First-principles data

tetragonal Mg3HgTe4 (space group I-42m, #121) was studied in HSE06, where its theoretical smallest direct gap equals 2.24 eV.